With GGA-PBEsol, we obtain for a neutral yttrium antisite on the tin site (8-fold site) in La₂Y₄Sn₃O₂ [I4/mmm, #139] (33-atom cell, from the pure elements) an E_f of 5.4 eV.